We ran HSEsol on BTe (No. 164) and found that its calculated electronic band gap is 2.3 eV.